hexagonal Ti3Pb (P63/mmc, hexagonal), (30-31)-oriented surface | r²SCAN | E_vac − EF 4.00 eV
tetragonal AgZn2InTe4 (I-42m, tetragonal) | NEVPT2 | ligand-field excitation energy to the ⁴T_1(F) state of cobalt(II) 0.728 eV | ⁴T1(P) crystal-field transition energy of divalent cobalt 2.28 eV
triclinic Ba12CoRu3O28 (P1, triclinic) | r²SCAN | maximum on-site magnetic moment 1.34 μ_B | Js 0.08 T | magnitude of the spin polarization at the Fermi level 96 % | energy of the lowest non-ferromagnetic order relative to the ferromagnetic state 13 meV per magnetic atom
tetragonal AgAlSnS4 (I-4, tetragonal) | r²SCAN | density 3.75 g/cm³ | decomposition energy (negative if stable) 28 meV/atom | energy of cohesion 3.78 eV/atom